Simulation summary

Task: estimate the TM result for Lu$_{2}$Fe$_{2}$O$_{3}$Se$_{2}$ in I4/mmm.
Answer: calculated VBM–CBM gap 0.00 eV